Calculations on orthorhombic MnFeP with r2SCAN yield a crystal density of 6.78 g/cc, a formation energy ΔEcp relative to the most competing phases of 36 meV atom⁻¹, a crystal binding energy relative to isolated atoms of 4.26 eV atom⁻¹ and a DOS at the Fermi level of 0.19 per eV per atom. Calculations on NaLiCu2S2 in P-42m, no. 111 with HSE06 yield a theoretical direct gap Eg^dir of 1.92 eV, a crystal density of 3.74 g/cc and a formation energy ΔEcp relative to the most competing phases of 125 meV atom⁻¹.